Calculated properties

crystal; space group; system; method; total magnetic moment per atom [μ_B/atom]
tetragonal La2Co2AlAs; P4mm, no. 99; biaxial ε∥ = +0.5%, (001) plane; DFT (PBE); 0.2